GdAu₂Si₂ in I4/mmm, (1 0 0)-oriented surface, 4.2 Å thick by DFT-r2SCAN -> total magnetic moment per atom 1.44 μ_B/atom
SrCuCo2F8 in Cmmm, (010) surface, 10.8 Å film by DFT-HSE06 -> total magnetic moment per atom 0.58 μ_B/atom